1. ordered Mg0.5Zn0.5O (Pmc21): DFT (r2SCAN) shear modulus 46 GPa, Young modulus 124 GPa
2. ZnRhB4C16N16 (C2/m): r²SCAN+rVV10 theoretical bandgap energy 1.9 eV